Computed values

Q: What does DFT-PBE give for the CrB-type yttrium monosilicide (100) surface (4.3 Å thick layer)?
A: The mean NN distance is 2.658 angstrom, the film thickness t from the outermost nuclear positions is 2.259 angstrom and the minimum nearest-neighbour distance is 2.434 angstrom.

Task: estimate the PBE+D3(BJ) result for an atomically thin sheet of trigonal PtPBr in P3m1 (5-layer slab).
Answer: mean NN distance 2.483 angstrom, thickness d from the bottommost to the topmost atom 27.00 angstrom and mean spacing of neighbouring layers 5.987 angstrom

Q: What does r2SCAN+D3(BJ) give for an atomically thin sheet of tetragonal copper(II) selenide (CuSe) in P4/nmm (2-layer slab)?
A: The mean NN distance is 2.411 angstrom, the thickness d from the bottommost to the topmost atom is 8.540 angstrom and the mean spacing of neighbouring layers is 5.442 angstrom.

Task: estimate the DFT-PBE result for the tetragonal ordered Sc<sub>0.75</sub>In<sub>0.25</sub>N (110) surface in P4/mmm (6.8 Å thick layer).
Answer: mean NN distance 2.214 angstrom, film thickness t from the outermost nuclear positions 4.690 angstrom and minimum nearest-neighbour distance 2.166 angstrom

Q: What does DFT-PBEsol give for the (10-11) surface of Sn4As3 in R-3m (10.6 Å film)?
A: The mean NN distance is 2.745 angstrom, the film thickness t from the outermost nuclear positions is 9.841 angstrom and the minimum nearest-neighbour distance is 2.695 angstrom.

Q: What does DFT (r2SCAN) give for the (11-20) facet of RbPb2AsBr2 in P-6m2 (6.4 Å thick film)?
A: The mean NN distance is 3.036 angstrom, the film thickness t from the outermost nuclear positions is 5.045 angstrom and the minimum nearest-neighbour distance is 2.761 angstrom.

Q: What does DFT-PBE give for a sheet of Bi4Te3S3?
A: The mean NN distance is 2.873 angstrom, the thickness d from the bottommost to the topmost atom is 7.841 angstrom, the a-axis length is 4.224 angstrom, the cell length b is 7.254 angstrom, the mean Te–neighbor distance (3 nearest neighbors) is 3.097 angstrom and the mean S–neighbor distance (3 nearest neighbors) is 2.861 angstrom.

Q: What does DFT-PBEsol give for the monoclinic ordered Ga<sub>0.5</sub>Al<sub>0.5</sub> (010) surface in Cm (5.9 Å thick layer)?
A: The mean NN distance is 2.753 angstrom, the film thickness t from the outermost nuclear positions is 4.749 angstrom and the minimum nearest-neighbour distance is 2.719 angstrom.